Simulation summary

formula  symmetry  theory  volume [Å³ per atom]
ZrVSi2  Pmc21  GGA-PBE  16